crystal; symmetry; system; method; substitution energy [eV]
orthorhombic AgHg2BS4; Pmn21; Cl-for-S substitution (ClS) (site 3 of 3), 1 out of 16; PET-OMAD-S+D3(BJ) (machine-learned potential); 0.1
In6N2PAs3; P1; Ge substituting for As (site 2 of 3), 1 in 6; r2SCAN; 1.2